Calculations on a substitutional Na impurity at the Mo site (NaMo) in AlB2-type B₂Mo (1 in 18) with DFT-LDA yield an electronic DOS in a window of about ±0.4 eV centered on the Fermi energy of 0.469 states/eV per atom. Calculations on a (1 0 0)-oriented Ga₄GeSb₂Te surface (space group I-42m) (9.0 Å film) with HSE06 hybrid DFT yield a CBM depth below vacuum of 4.03 eV. Calculations on a (1 1 0)-oriented GaNi₂Sc₃ surface (space group P4/mmm) (4.5 Å film) with r2SCAN meta-GGA yield a work function of 3.30 eV. Calculations on a (10-10)-oriented Al₃Hf₃Ni₂Pd surface (space group P-62m) (12.0 Å film) with r2SCAN meta-GGA yield a mean nearest-neighbour distance of 2.558 Å, a z_max − z_min of the slab's atomic positions of 10.64 Å and a minimum interatomic distance of 2.503 Å. Calculations on a (10-10)-oriented AuNi₂PtSc₄ surface (space group R-3m) (5.3 Å film) with r2SCAN meta-GGA yield a mean nearest-neighbour distance of 2.587 Å, a z_max − z_min of the slab's atomic positions of 4.056 Å and a minimum interatomic distance of 2.496 Å. With r²SCAN+rVV10, we obtain for La₃Ni₂Si₃ (space group Cmcm) a formation enthalpy of -0.75 eV per atom. With OFR2, we obtain for a neutral Ru-on-vanadium antisite (Ru_V) in Ru₄Si₃V (space group P4/mmm) (32-atom cell, from the pure elements) (remark: doubtful: it includes the strain energy of another functional's geometry) an energy of formation of 2.33 eV. With vdW-DF2, we obtain for a (100) slab of Ag₄Mg₂Sr (about 11 Å thick (on the ordered crystal's own axes), with Pd for the outermost Ag) a work function of 4.47 eV. With r²SCAN+SOC, we obtain for a neutral Rh vacancy (VRh) (site 1 of 3) in B₆Rh₈Sr₃ (space group Fmmm) (34-atom cell) an electronic DOS in a window of about ±0.4 eV centered on the Fermi energy of 0.280 states/eV per atom. Calculations on a substitutional N impurity at the S site (NS) (site 1 of 2) in La₄PtS₂Se (space group P2/m) (1 in 8) with vdW-DF-C09 yield an electronic DOS in a window of about ±0.4 eV centered on the Fermi energy of 0.655 states/eV per atom. Calculations on a (1 1 0)-oriented BaCu₄P₂ surface (space group C2/m) (7.6 Å film) with GGA-PBEsol yield a work function of 4.49 eV. With GGA-PBEsol, we obtain for a substitutional W impurity at the Hf site (W_Hf) (site 3 of 3) in CHf₆N₆V (space group I4/mmm) (8.33% W) an electronic DOS in a window of about ±0.4 eV centered on the Fermi energy of 0.404 states/eV per atom. With GGA-PBEsol, we obtain for the (101) surface of Hf4AlP (space group P4/mcc) (8.2 Å film) a work function of 3.67 eV. With r²SCAN+SOC, we obtain for F substituting for S in Ti4C2SSe (space group P-6m2) (1 in 4) an electronic DOS in a window of about ±0.4 eV centered on the Fermi energy of 0.379 states/eV per atom. With HISS+SOC, we obtain for a (11-20)-oriented CsIO₆Ti surface (space group P312) (10.4 Å film) a computed minimum direct band gap of 4.795 eV. Calculations on Ag₃CaSr₂ (space group P-3m1) with GGA-PBEsol yield an electronic DOS in a window of about ±0.4 eV centered on the Fermi energy of 0.694 states/eV per atom. Calculations on a (1 1 0)-oriented Ag₂InY₃ surface (space group P4/mmm) (7.6 Å film) with HSE03 yield a work function of 3.45 eV. With r²SCAN+rVV10, we obtain for Al₂Se₃ (space group Cmc2₁) a CBM effective mass of 0.52 mₑ. With GAM, we obtain for MnV2Co4Ga (space group I4mm) an electronic DOS in a window of about ±0.4 eV centered on the Fermi energy of 0.693 states/eV per atom, a spin polarisation near the Fermi level of 43.76 % and a largest local spin magnetic moment μ_spin of 3.360 Bohr magnetons. Calculations on a neutral Sb vacancy (VSb) in PSb₂Sc₆ (space group P-62m) (27-atom cell, from the pure elements) with SevenNet-l3i5 (machine-learned potential) yield an energy of formation of 3.28 eV. With rVV10, we obtain for GaIn₇SSe₇ (space group Pm) a computed energy separation between the highest filled and lowest empty states of 0.020 eV. Calculations on a (010) film of Ga3PAs2 (about 10 Å thick ({10-10} on the underlying hexagonal axes), with Sb for the outermost As) with PBEsol+D3(BJ) (remark: doubtful: the gap is so narrow that the bands may be crossed or inverted) yield a computed minimum direct band gap of 0.349 eV. Calculations on a (1 1 1)-oriented vacancy-ordered double perovskite Br₆Cs₂Hf surface (space group Fm-3m) (12.4 Å film) with HSE06 hybrid DFT yield a computed band gap E_g of 4.60 eV. Calculations on a (10-11)-oriented Mg₄Zn₃ surface (space group P6₃/m) (7.7 Å film) with r2SCAN meta-GGA yield a mean nearest-neighbour distance of 2.672 Å, a z_max − z_min of the slab's atomic positions of 7.007 Å and a minimum interatomic distance of 2.540 Å. Calculations on a (1 1 0)-oriented Hf₃MnN surface (space group Cmcm) (9.3 Å film) with GGA-PBEsol yield an E_surf of 2.26 J/m². With HSE12s, we obtain for Lu substituting for Y in Y2Pt3AlSi4 (space group P-4m2) (1 in 8) an electronic DOS in a window of about ±0.4 eV centered on the Fermi energy of 0.222 states/eV per atom. With PET-MAD-S 1.6 (machine-learned potential), we obtain for Y6GaAs2 (space group P-62m) (remark: doubtful: the cell is unstable against strain in DFT) a Hill-averaged shear modulus G_H of 33.57 GPa, a VRH-averaged elastic modulus E of 85.54 GPa, an elastic stiffness coefficient c11 of 102.0 GPa, an elastic stiffness coefficient c12 of 50.53 GPa, an elastic stiffness coefficient c13 of 42.22 GPa and an elastic stiffness coefficient c33 of 94.80 GPa. With GGA-PBEsol, we obtain for a (100) slab of PdSb₂Zr (about 8 Å thick (on the ordered crystal's own axes), with As for the outermost Sb) a work function of 4.46 eV. Calculations on a (1 0 0)-oriented CdCs₂GeTe₄ surface (space group I-42m) (4.5 Å film) with r²SCAN+D3(BJ) yield a CBM depth below vacuum of 3.51 eV. With GAM, we obtain for a substitutional Co impurity at the Cu site (CoCu) in CuGaN₂Ti₄ (space group P-6m2) (1 in 4) an electronic DOS in a window of about ±0.4 eV centered on the Fermi energy of 0.612 states/eV per atom. With GGA-PBEsol, we obtain for a (1 0 0)-oriented As₅BGa₂In₂ surface (space group I-4m2) (5.9 Å film) an E_surf of 0.64 J/m². With HSE06 hybrid DFT, we obtain for Rb4GaI5 (space group I4) (remark: doubtful: it includes the strain energy of another functional's geometry) a formation enthalpy of -1.44 eV per atom.